With HSE06@PBE, we obtain for Mg8 S7 Se1 in P3m1 (uniaxial strain ∥ [0001]: +1%) a calculated energy band gap of 3.65 eV.